Relaxed structures from a DFT study of the Cd vacancy at the Cd core of the 30° Shockley partial in CdTe (F-43m)

They can include metastable forms and reference structures, such as a clean host or a free molecule. Learned potentials proposed many of the starting structures, and made any amorphous part.

The defect in the dipole's cell (Cd287Te288, charge -1, net moment 1 μB), relaxed in r2SCAN:
575
Lattice="24.8616 -22.7179 1.0841 23.4425 22.7179 -1.3517 0 0 18.5481" pbc="T T T"
Cd 33.182 11.84 -0.668
Te 30.517 10.87 -0.551
Cd 17.082 11.781 -0.551
Te 19.81 7.059 -0.489
Te 27.889 7.08 -0.451
Cd 30.558 8.036 -0.52
Te 22.474 10.847 -0.486
Cd 25.153 11.798 -0.486
Te 17.115 14.634 -0.548
Te 25.167 14.64 -0.462
Cd 19.802 15.577 -0.469
Cd 27.845 15.601 -0.503
Cd 22.491 8.002 -0.446
Te 19.867 18.42 -0.384
Te 27.893 18.44 -0.416
Cd 22.555 19.378 -0.368
Cd 27.981 4.243 -0.345
Te 30.998 -0.467 -0.09
Cd 17.431 0.399 -0.117
Cd 25.53 0.466 -0.143
Te 20.36 -4.257 0.115
Cd 23.025 -3.315 0.05
Cd 31.124 -3.304 0.118
Cd 33.701 0.493 0.112
Te 36.642 -4.16 0.242
Te 17.768 -8.046 0.343
Cd 36.597 -7.006 0.329
Cd 15.031 -3.279 0.335
Cd 12.412 -7.114 0.605
Cd 39.365 -3.126 0.588
Te 9.733 -8.054 0.734
Te 12.392 -4.306 0.689
Te 39.219 -0.34 0.811
Cd 7.129 -3.302 0.861
Te 47.591 -0.497 0.868
Cd 44.923 0.453 0.93
Te 7.24 -0.463 1.017
Cd 4.593 0.505 1.097
Te 4.876 3.334 1.327
Cd 7.59 4.262 1.349
Cd 39.737 4.319 1.34
Te 7.658 7.11 1.443
Te 39.914 7.141 1.409
Te 37.254 3.105 1.617
Te 13.128 3.191 1.627
Cd 10.371 8.002 1.551
Cd 34.553 8.105 1.629
Te 34.531 10.926 1.644
Cd 13.068 11.823 1.638
Te 15.765 7.052 1.732
Cd 15.786 4.194 1.782
Te 31.906 7.093 1.787
Cd 18.448 7.993 1.822
Te 18.441 10.845 1.774
Te 26.502 10.859 1.831
Cd 21.124 11.788 1.83
Cd 29.177 11.816 1.774
Te 21.149 14.633 1.847
Te 29.178 14.652 1.808
Te 21.265 3.3 1.935
Cd 31.989 4.251 1.885
Te 23.858 7.076 1.879
Cd 26.536 8.019 1.865
Cd 23.831 15.586 1.861
Te 23.893 18.429 1.944
Cd 26.574 19.399 1.913
Te 29.326 3.289 1.975
Cd 23.941 4.235 1.972
Cd 13.648 0.349 2.054
Te 18.847 -0.488 2.205
Te 26.878 -0.489 2.184
Cd 21.501 0.472 2.157
Cd 29.546 0.455 2.163
Te 35.258 -0.319 2.308
Cd 24.386 -18.45 2.443
Te 24.384 -4.257 2.374
Te 32.521 -4.237 2.434
Cd 19.009 -3.314 2.434
Cd 27.062 -3.323 2.367
Te 21.719 -19.428 2.514
Te 24.474 -15.61 2.529
Cd 27.155 -14.655 2.502
Te 27.183 -11.812 2.521
Cd 29.869 -10.868 2.538
Te 21.784 -8.036 2.536
Te 29.866 -8.023 2.49
Cd 24.457 -7.093 2.478
Cd 32.557 -7.083 2.543
Cd 35.156 -3.11 2.451
Cd 19.145 -14.653 2.622
Te 35.247 -11.856 2.618
Cd 21.813 -10.871 2.565
Te 16.369 -4.295 2.618
Te 19.142 -11.82 2.665
Te 37.939 -8.035 2.65
Cd 16.42 -7.116 2.669
Cd 13.773 -10.882 2.845
Cd 40.624 -7.092 2.835
Te 13.755 -8.06 2.905
Te 40.672 -4.244 2.893
Cd 11.114 -3.295 3.034
Cd 43.372 -3.323 3.01
Cd 40.774 0.483 3.005
Cd 8.409 -7.101 3.064
Te 8.438 -4.273 3.16
Te 43.477 -0.478 3.19
Te 11.189 -0.481 3.278
Cd 8.573 0.545 3.323
Te 3.281 -0.475 3.417
Cd 0.619 0.479 3.462
Te 41.156 3.282 3.589
Te 8.954 3.35 3.674
Cd 35.954 4.332 3.738
Cd 38.568 8.084 3.725
Cd 11.718 4.208 3.866
Te 11.703 7.064 3.895
Te 35.899 7.156 3.922
Cd 14.401 7.981 4.045
Te 14.406 10.846 3.971
Cd 33.184 11.846 3.974
Te 17.218 3.289 4.137
Cd 30.559 8.036 4.101
Te 30.519 10.872 4.087
Cd 17.087 11.797 4.084
Te 17.111 14.651 4.074
Cd 27.849 15.605 4.134
Te 33.33 3.297 4.195
Cd 19.893 4.233 4.245
Te 19.818 7.076 4.154
Te 27.89 7.079 4.185
Cd 22.5 8.011 4.194
Te 22.478 10.854 4.151
Cd 25.158 11.802 4.151
Te 25.171 14.643 4.176
Cd 19.8 15.583 4.16
Te 19.866 18.43 4.234
Te 27.898 18.443 4.22
Cd 33.512 0.43 4.333
Te 25.306 3.296 4.303
Cd 27.974 4.24 4.278
Cd 22.557 19.385 4.265
Te 14.919 -0.507 4.539
Te 22.86 -0.481 4.488
Te 30.862 -0.502 4.515
Cd 17.548 0.483 4.542
Cd 25.526 0.465 4.489
Cd 28.404 -18.441 4.737
Te 28.425 -4.263 4.698
Cd 23.026 -3.313 4.686
Cd 31.114 -3.333 4.723
Te 25.716 -19.404 4.756
Cd 20.367 -18.465 4.822
Te 28.493 -15.599 4.818
Cd 23.132 -14.663 4.849
Cd 25.829 -10.877 4.838
Te 25.809 -8.037 4.8
Cd 28.491 -7.102 4.799
Te 20.364 -4.264 4.753
Te 36.598 -4.181 4.803
Te 20.462 -15.625 4.929
Cd 31.19 -14.665 4.852
Te 23.151 -11.824 4.88
Te 31.218 -11.816 4.859
Cd 33.916 -10.895 4.937
Te 33.92 -8.036 4.871
Cd 20.433 -7.095 4.856
Cd 36.598 -7.037 4.947
Cd 15.031 -3.302 4.937
Cd 17.796 -10.881 4.99
Te 17.769 -8.054 4.983
Te 15.12 -11.809 5.153
Cd 12.419 -7.118 5.24
Cd 39.296 -3.343 5.22
Te 12.401 -4.302 5.334
Te 9.736 -8.048 5.375
Cd 7.135 -3.299 5.49
Te 39.591 -0.483 5.498
Te 47.546 -0.487 5.485
Cd 44.869 0.467 5.498
Te 7.276 -0.461 5.649
Cd 4.623 0.5 5.741
Cd 12.479 0.343 5.767
Cd 39.917 4.315 5.913
Te 4.888 3.332 5.966
Cd 7.607 4.256 6.005
Te 39.916 7.141 6.031
Cd 37.185 0.738 6.066
Te 7.663 7.105 6.092
Te 13.032 3.181 6.18
Te 37.212 3.499 6.206
Cd 10.381 7.98 6.237
Cd 34.552 8.079 6.242
Te 34.534 10.906 6.277
Cd 13.063 11.822 6.275
Cd 15.75 4.094 6.427
Te 15.738 6.983 6.371
Te 31.9 7.098 6.424
Te 18.429 10.826 6.407
Cd 29.177 11.813 6.41
Te 29.175 14.649 6.446
Cd 31.974 4.263 6.467
Te 23.864 7.078 6.517
Cd 18.411 7.967 6.46
Cd 26.54 8.02 6.501
Te 26.502 10.859 6.469
Cd 21.112 11.778 6.466
Te 21.142 14.628 6.478
Cd 23.825 15.584 6.495
Cd 26.572 19.397 6.547
Te 21.275 3.3 6.579
Te 29.321 3.296 6.611
Cd 23.949 4.238 6.614
Te 23.889 18.428 6.576
Te 26.87 -0.488 6.827
Te 34.834 -0.499 6.814
Cd 21.526 0.472 6.803
Cd 29.533 0.47 6.819
Te 18.878 -0.487 6.861
Te 24.382 -4.257 7.012
Cd 27.059 -3.322 7.003
Te 21.696 -19.423 7.135
Cd 24.373 -18.453 7.073
Cd 27.147 -14.658 7.135
Te 29.854 -8.033 7.125
Cd 24.456 -7.093 7.115
Te 32.503 -4.255 7.066
Cd 18.998 -3.32 7.062
Cd 35.207 -3.332 7.1
Te 24.466 -15.613 7.161
Te 27.176 -11.816 7.157
Cd 21.815 -10.869 7.202
Cd 29.863 -10.878 7.171
Te 21.782 -8.035 7.175
Cd 32.544 -7.104 7.172
Cd 19.149 -14.646 7.251
Te 35.248 -11.87 7.268
Te 19.143 -11.817 7.302
Te 37.938 -8.034 7.284
Cd 16.42 -7.101 7.3
Te 16.357 -4.285 7.255
Cd 13.77 -10.878 7.479
Te 13.755 -8.057 7.546
Cd 40.634 -7.125 7.48
Te 40.682 -4.269 7.544
Cd 43.391 -3.351 7.643
Cd 8.405 -7.104 7.705
Cd 11.088 -3.273 7.655
Te 8.425 -4.279 7.799
Te 43.579 -0.505 7.849
Cd 40.947 0.511 7.826
Te 3.262 -0.475 8.035
Cd 8.638 0.448 7.986
Te 11.251 -0.522 8.085
Cd 0.597 0.48 8.072
Te 41.163 3.314 8.249
Te 8.942 3.287 8.324
Cd 38.589 8.082 8.36
Cd 11.713 4.055 8.528
Te 11.713 6.96 8.55
Cd 35.876 4.373 8.557
Te 35.903 7.184 8.567
Te 14.398 10.832 8.603
Cd 33.187 11.834 8.604
Cd 14.382 7.964 8.668
Cd 30.556 8.037 8.745
Te 30.519 10.871 8.725
Cd 17.083 11.778 8.719
Te 17.114 14.635 8.719
Te 17.195 3.242 8.78
Te 33.286 3.315 8.832
Te 19.81 7.06 8.783
Te 27.888 7.082 8.826
Cd 22.491 8.003 8.827
Te 22.473 10.848 8.785
Cd 25.153 11.799 8.787
Te 25.165 14.641 8.81
Cd 19.804 15.571 8.799
Cd 27.844 15.602 8.77
Te 25.312 3.296 8.944
Cd 19.861 4.211 8.873
Cd 27.977 4.247 8.922
Te 19.869 18.419 8.878
Te 27.891 18.44 8.857
Cd 22.561 19.38 8.902
Te 14.829 -0.568 8.995
Te 22.867 -0.482 9.138
Cd 25.528 0.465 9.139
Cd 33.509 0.507 9.13
Te 30.879 -0.504 9.156
Cd 17.437 0.396 9.162
Te 28.426 -4.261 9.334
Cd 23.023 -3.316 9.325
Te 25.706 -19.404 9.385
Cd 28.397 -18.444 9.364
Te 25.81 -8.035 9.437
Cd 28.493 -7.103 9.438
Te 20.359 -4.259 9.389
Cd 31.116 -3.343 9.37
Cd 20.4 -18.453 9.464
Te 28.484 -15.601 9.452
Cd 23.138 -14.66 9.486
Cd 31.177 -14.66 9.484
Te 23.153 -11.822 9.517
Te 31.213 -11.812 9.496
Cd 25.832 -10.875 9.476
Te 33.914 -8.027 9.507
Cd 20.43 -7.089 9.495
Te 36.615 -4.197 9.477
Te 20.463 -15.617 9.565
Cd 17.797 -10.875 9.625
Cd 33.909 -10.883 9.568
Te 17.766 -8.049 9.616
Cd 36.602 -7.069 9.593
Cd 15.035 -3.277 9.61
Te 15.122 -11.812 9.785
Cd 12.413 -7.113 9.88
Cd 39.327 -3.371 9.876
Te 9.735 -8.059 10.01
Te 12.394 -4.306 9.963
Cd 7.128 -3.302 10.134
Te 47.589 -0.493 10.132
Te 39.605 -0.501 10.178
Cd 44.928 0.47 10.176
Te 7.234 -0.462 10.288
Cd 4.587 0.504 10.364
Te 4.871 3.334 10.599
Cd 7.587 4.261 10.622
Cd 39.94 4.353 10.596
Te 7.655 7.109 10.718
Te 39.921 7.165 10.68
Cd 37.237 0.742 10.846
Cd 10.369 7.999 10.825
Te 13.128 3.19 10.899
Te 37.24 3.501 10.903
Cd 34.552 8.091 10.901
Te 34.534 10.913 10.918
Cd 13.068 11.81 10.914
Te 15.764 7.052 11.006
Te 18.439 10.845 11.047
Cd 29.176 11.816 11.048
Cd 15.786 4.194 11.054
Te 31.903 7.1 11.065
Cd 18.447 7.993 11.094
Cd 26.534 8.021 11.142
Te 26.501 10.861 11.105
Cd 21.123 11.786 11.102
Te 21.148 14.633 11.119
Te 29.177 14.652 11.082
Cd 23.83 15.587 11.133
Te 21.268 3.3 11.21
Cd 31.962 4.271 11.156
Te 23.858 7.076 11.153
Te 23.891 18.43 11.216
Cd 26.573 19.4 11.186
Cd 13.645 0.345 11.315
Te 29.319 3.289 11.253
Cd 23.943 4.236 11.25
Cd 21.507 0.472 11.439
Te 18.854 -0.489 11.483
Te 26.879 -0.489 11.47
Te 34.863 -0.495 11.491
Cd 29.543 0.462 11.47
Te 24.385 -4.256 11.65
Cd 27.063 -3.324 11.645
Cd 24.385 -18.45 11.712
Te 32.499 -4.258 11.713
Cd 19.011 -3.315 11.709
Te 21.705 -19.418 11.781
Te 24.468 -15.61 11.801
Cd 27.151 -14.658 11.775
Te 27.178 -11.815 11.795
Cd 21.818 -10.866 11.84
Cd 29.865 -10.878 11.813
Te 21.784 -8.033 11.81
Te 29.855 -8.032 11.765
Cd 24.458 -7.092 11.753
Cd 32.547 -7.112 11.823
Cd 35.198 -3.354 11.772
Cd 19.163 -14.637 11.895
Te 35.244 -11.858 11.894
Te 19.143 -11.81 11.939
Te 37.941 -8.042 11.931
Cd 16.421 -7.119 11.943
Te 16.371 -4.299 11.892
Cd 13.776 -10.889 12.119
Cd 40.638 -7.137 12.126
Te 13.756 -8.067 12.179
Te 40.689 -4.279 12.201
Cd 8.409 -7.102 12.337
Cd 43.398 -3.357 12.29
Cd 11.114 -3.296 12.306
Te 8.438 -4.274 12.433
Te 11.187 -0.481 12.545
Te 43.593 -0.51 12.49
Cd 40.965 0.512 12.53
Cd 8.57 0.544 12.592
Te 3.283 -0.474 12.688
Cd 0.622 0.482 12.729
Te 8.952 3.349 12.946
Te 41.174 3.319 12.908
Cd 38.594 8.08 13.03
Cd 11.717 4.207 13.136
Te 11.701 7.063 13.169
Te 35.906 7.181 13.214
Te 14.404 10.845 13.25
Cd 33.186 11.84 13.248
Cd 35.89 4.37 13.281
Cd 14.399 7.979 13.32
Te 17.217 3.289 13.41
Te 19.816 7.077 13.427
Cd 30.555 8.036 13.391
Te 22.475 10.856 13.425
Te 30.519 10.871 13.362
Cd 17.088 11.785 13.363
Cd 25.155 11.804 13.425
Te 17.115 14.638 13.368
Te 25.168 14.645 13.449
Cd 19.806 15.57 13.441
Cd 27.847 15.606 13.407
Te 33.296 3.307 13.486
Cd 19.892 4.234 13.517
Te 27.888 7.078 13.461
Cd 22.498 8.012 13.468
Te 19.873 18.416 13.523
Te 27.896 18.445 13.494
Cd 22.561 19.38 13.544
Te 25.311 3.295 13.581
Cd 27.978 4.241 13.571
Te 14.918 -0.51 13.805
Te 22.872 -0.477 13.769
Te 30.895 -0.501 13.803
Cd 17.545 0.483 13.813
Cd 25.541 0.465 13.786
Cd 33.53 0.503 13.846
Te 25.709 -19.401 14.028
Cd 28.4 -18.442 14.009
Te 20.367 -4.262 14.029
Te 28.431 -4.257 13.974
Cd 23.029 -3.31 13.963
Cd 31.122 -3.338 14.029
Cd 20.41 -18.448 14.117
Te 28.492 -15.599 14.091
Cd 23.141 -14.657 14.126
Cd 31.189 -14.666 14.127
Te 31.217 -11.816 14.135
Cd 25.833 -10.872 14.114
Te 25.812 -8.032 14.075
Cd 20.435 -7.093 14.132
Cd 28.493 -7.098 14.078
Te 36.619 -4.193 14.13
Te 20.466 -15.612 14.208
Te 23.154 -11.818 14.155
Cd 33.916 -10.898 14.215
Te 33.918 -8.036 14.152
Cd 36.603 -7.063 14.239
Cd 15.032 -3.304 14.209
Cd 17.8 -10.878 14.269
Te 17.771 -8.052 14.259
Te 15.124 -11.813 14.429
Cd 12.419 -7.122 14.512
Cd 39.331 -3.341 14.53
Te 9.736 -8.053 14.646
Te 12.402 -4.306 14.605
Cd 7.134 -3.299 14.762
Te 47.588 -0.494 14.77
Cd 44.928 0.478 14.823
Te 7.278 -0.46 14.922
Te 39.633 -0.497 14.851
Cd 12.479 0.346 15.027
Cd 4.623 0.501 15.015
Te 4.887 3.332 15.237
Cd 7.606 4.255 15.277
Cd 39.948 4.315 15.29
Te 39.928 7.143 15.332
Te 7.663 7.104 15.366
Te 13.031 3.181 15.452
Cd 10.381 7.979 15.512
Cd 37.29 0.744 15.636
Te 37.245 3.509 15.603
Te 15.737 6.982 15.645
Cd 34.551 8.083 15.552
Te 34.534 10.909 15.555
Cd 13.061 11.826 15.555
Cd 15.749 4.094 15.699
Te 31.902 7.091 15.703
Cd 18.411 7.964 15.736
Te 18.43 10.822 15.686
Te 26.501 10.86 15.741
Cd 21.112 11.776 15.743
Cd 29.176 11.814 15.685
Te 29.174 14.65 15.718
Cd 31.982 4.257 15.832
Te 23.862 7.079 15.79
Cd 26.538 8.021 15.779
Te 21.144 14.624 15.76
Cd 23.825 15.582 15.772
Cd 26.573 19.396 15.824
Te 21.274 3.301 15.852
Te 29.329 3.285 15.892
Cd 23.948 4.239 15.889
Te 23.891 18.425 15.856
Te 18.874 -0.487 16.133
Te 26.911 -0.479 16.112
Cd 21.522 0.473 16.077
Cd 29.592 0.459 16.147
Te 34.881 -0.483 16.177
Te 24.389 -4.251 16.287
Cd 18.998 -3.32 16.337
Cd 27.066 -3.314 16.284
Te 21.704 -19.413 16.433
Cd 24.381 -18.449 16.354
Te 24.471 -15.609 16.438
Cd 27.152 -14.654 16.411
Te 27.18 -11.812 16.432
Cd 29.866 -10.872 16.448
Te 29.858 -8.027 16.401
Cd 24.461 -7.088 16.392
Te 32.512 -4.245 16.357
Cd 19.158 -14.641 16.544
Te 35.248 -11.871 16.545
Cd 21.82 -10.864 16.48
Te 21.787 -8.031 16.451
Cd 32.547 -7.094 16.459
Te 16.357 -4.284 16.529
Cd 35.223 -3.337 16.451
Te 19.147 -11.812 16.58
Te 37.934 -8.032 16.579
Cd 16.42 -7.1 16.576
Cd 13.771 -10.878 16.757
Te 13.755 -8.057 16.818
Cd 40.629 -7.12 16.769
Te 40.68 -4.273 16.853
Cd 43.383 -3.356 16.927
Cd 11.09 -3.279 16.926
Cd 8.405 -7.104 16.975
Te 8.424 -4.278 17.071
Te 43.612 -0.517 17.13
Te 3.275 -0.477 17.316
Te 11.254 -0.525 17.345
Cd 8.637 0.45 17.262
Cd 40.963 0.424 17.329
Cd 0.613 0.481 17.367
Te 8.943 3.287 17.598
Te 41.176 3.288 17.593
Cd 38.581 8.089 17.663
Cd 11.714 4.055 17.802
Te 11.713 6.959 17.824
Te 35.905 7.177 17.857
Cd 14.382 7.965 17.943
Te 14.399 10.831 17.879
Te 17.193 3.243 18.053
Te 33.33 3.292 18.129
Cd 19.86 4.21 18.147
Cd 35.958 4.365 18.077
Te 25.312 3.297 18.216
Te 14.819 -0.568 18.277
Te 22.867 -0.481 18.408
Cd 28.402 -18.442 18.64
Te 28.44 -4.247 18.608
Te 25.713 -19.403 18.664
Te 28.488 -15.599 18.726
Te 25.819 -8.028 18.712
Cd 28.501 -7.088 18.716
Cd 20.376 -18.456 18.769
Te 20.473 -15.617 18.848
Cd 23.143 -14.657 18.765
Cd 31.18 -14.656 18.759
Te 23.159 -11.818 18.793
Te 31.216 -11.808 18.77
Cd 25.836 -10.868 18.752
Cd 33.912 -10.873 18.844
Te 33.922 -8.02 18.783
Cd 20.432 -7.088 18.77
Cd 17.799 -10.873 18.905
Te 15.123 -11.804 19.061
